First-principles data

At the DSH level, anhydrous copper nitroprusside (FeCuC5N6O) (biaxially strained by +1.2% in the (001) plane) shows a calculated energy band gap of 6.51 eV.

According to GFN1-xTB (tight binding), Ga2AlP2As [No. 119] has a G_VRH of 35.27 GPa, a modulus of elasticity (Hill average) of 89.66 GPa, a second-order elastic constant C11 of 119.5 GPa, a second-order elastic constant C12 of 28.95 GPa, a second-order elastic constant C13 of 48.83 GPa and a second-order elastic constant C33 of 95.18 GPa.